Calculated properties

trigonal Sc3AgAu2Al3 in P31c, #159 | HSE06 (remark: doubtful) | E_mix (ref. ScAuAl and ScAgAl, both P-62c) -1.551 meV atom⁻¹
tetragonal Au2Cu(0 0 1) surface in I4/mmm, #139, 22.9 Å film | PBEsol | surface energy per unit area 0.98 J/m²
Cd5S3Se2 in C2, neutral S interstitial, 30-atom cell, from the pure elements | SevenNet-0 (machine-learned potential) | ΔE_f 1.17 eV
trigonal LaIrSn in P31m, #157, As(Sn) center, 1 in 9 | PET-OMAD-S (machine-learned potential) | ΔE_sub 0.03 eV
orthorhombic ordered Mg0.5Zn0.5O in Pmc21, #26, P(O) center (next to 3 Mg and 1 Zn), 1 in 16 | MS-PBEl | calculated largest energy gap near the Fermi level 0.374 eV | calculated energy of the lowest unoccupied state relative to the highest occupied state 0.374 eV [measured: Mg0.5Zn0.5O (alloy): band gap 4.5 eV (film, metastable solid solution)]
tetragonal YNiAl5 in P4/mmm, #123 | PET-OMat-S (machine-learned potential) | G_H 62.87 GPa | Hill-averaged Young's modulus 152.2 GPa | single-crystal elastic constant C11 182.9 GPa | single-crystal elastic constant C12 26.66 GPa | single-crystal elastic constant C13 46.97 GPa | single-crystal elastic constant C33 181.8 GPa
NbF4 in I4/mmm | r2SCAN+D3(BJ) | atomic volume 13.1 A^3/atom
tetragonal RhPd2In4 in I4/mmm, #139, V(Rh)^{0} center, 28-atom cell | r2SCAN | mean outward displacement of first-shell atoms from the defect site -0.023 Å | maximum atomic displacement in the host lattice 0.025 Å
RuRh4Pt4, (100) slab, about 8 Å thick (on the ordered crystal's own axes) | HISS | work function Φ 4.50 eV
trigonal Cd5ZnTe6(10-10) surface in P31m, #157, 20.4 Å film | r2SCAN+rVV10 | ionization potential 5.49 eV
Sr2TeH2 in I4/mmm | PBEsol | orientationally averaged effective hole mass (harmonic average) 0.596 mₑ | G_H 24.02 GPa | Hill-averaged Young's modulus 59.86 GPa | single-crystal elastic constant C11 93.05 GPa | single-crystal elastic constant C12 14.41 GPa
rhombohedral HgZn3SeTe3 in R3m, #160 | vdW-DF2 | E_f -0.40 eV atom⁻¹